First-principles data

According to DD-r2SCAN + one-dimensional multiphonon theory with HSE06 coupling, interstitial Au (Au_{i}) in 4H-SiC (total magnetic moment 1 μB for q = +2 and 0 μB for q = +1, metastable configuration at q = +1) (remark: from an extrapolated curve; depends on where the coupling is taken; such values missed their lab check badly, and real capture can be far faster) has a direct multiphonon hole capture cross-section at 300 K, charge state +1 of 4.4e-18 cm².
According to r2SCAN, an In atom (bonded to 5 O; to 6 O without the defect; 2.59 Å from the defect) at an O vacancy holding one H (charge +1; as H on metal; the missing O was bonded to 2 In, 1 Ga and 1 Zn; nearest metals Zn at 1.9 Å, In at 2.2 Å, Ga at 2.4 Å, In at 2.6 Å and Zn at 3.1 Å) in amorphous indium gallium zinc oxide with an atomic ratio of In:Ga:Zn = 2:1:2 (remark: not checked against measurements; a learned potential made the glass; without the cell's charged background, about 0.2 eV higher per unit of positive charge; with the core hole its sign may differ) has an In 1s binding energy shift in the initial-state approximation, relative to the In mean in the pristine film of 0.01 eV and an In 1s binding energy shift in the initial-state approximation, relative to the same atom without the defect of 0.28 eV.
At the rev-vdW-DF2 level, an antiparallel bilayer of WS2 midway between AbA BaB and AbA CbC stacking (stacking listed bottom to top, anions in uppercase) (remark: not checked against measurements; sensitive to the choice of valence shells) shows an energy relative to AbA BaB stacking of 21.94 meV per unit cell and an interlayer spacing d (between the facing atomic planes) of 3.188 Å.
According to r2SCAN, an interstitial H2 molecule in amorphous In-Ga oxide (In:Ga = 1:5) (mean over sites beside voids) (remark: a learned potential made the glass; not checked against measurements) has a minimum activation energy for a single H2 diffusion jump in the 0 charge state of 0.98 eV and a smallest single-jump activation barrier for converting H2 into one metal-coordinated H and one OH (q = 0) of 0.81 eV.
According to HSE06 ΔSCF on r2SCAN+rVV10 geometries, a Hf atom (in C6H18HfN3; bonded to 3 N, and to 2 O of the surface) of the adsorbed product of the step Hf(NMe2)4 → Hf(NMe2)3* + NMe2* on adsorbate-free wurtzite-type ZnO(10-10) (at a coverage of 0.75/nm²) (remark: not checked against measurements; the product may have lower forms; less sure for a transition metal in a compound) has a XPS chemical shift of Hf 4f7/2 with respect to Hf bonded to 4 N in TDMAHf vapor of 1.03 eV.
At the transition-state theory on optB88-vdW//r2SCAN+rVV10 level, bis(acetylacetonato)dicarbonylruthenium adsorbed on a full inhibitor layer of (dimethylamino)trimethylsilane (bound by SiMe3(NMe2) + H* → SiC3H9* + C2H7N; 2.8 per nm²), less one molecule per cell, on amorphous SiO2 surface bearing 4.1 OH groups per nm² (supercell area of 1.45 nm²) (remark: not checked against measurements; crowded by its periodic images; one patch of a glass that a learned potential made; the slab has a lower form; with estimated vibrations) shows an Arrhenius Ea for molecular desorption at 250 °C of 0.89 eV, a log10 of the rate coefficient for molecular desorption in s⁻¹ at 150 °C of 8.1, a log10 of the rate coefficient for molecular desorption in s⁻¹ at 250 °C of 10.2 and a log10 of the rate coefficient for molecular desorption in s⁻¹ at 350 °C of 11.5.
According to B2GP-PLYP-D3(BJ)//ωB97X-D3(BJ), the gas-phase dissociative ionization e⁻ + AsMe2(NHMe) → AsMe2 + NHMe⁺ (rearranged) + 2 e⁻ (remark: not checked against measurements) has a reaction threshold energy from thermochemistry at 0 K of 8.60 eV.
According to optB88-vdW//rev-vdW-DF2, the reaction Co(tmeda)Cl2* → CoCl2* + tmeda* on Co(0001) (tmeda: tetramethylethylenediamine) (remark: the same calculation in rev-vdW-DF2 missed its lab check; a bond is so stretched that an adsorbate may be little more than its pieces; a lower path, on which other bonds change too, may exist; the barrier may be far too high, as the path may not begin at the reactant's lowest pose; it probably has a faster way to split; only an estimate, as no saddle converged) has an ETS − EIS, with the adsorbed reactant as initial state of 1.89 eV.